Calculated properties

| Formula | Space group | Case | Method | ΔHf [eV per atom] |
|---|---|---|---|---|
| La3GeS2 | C2/m | C2/m order | DFT-PBEsol | -1.79 |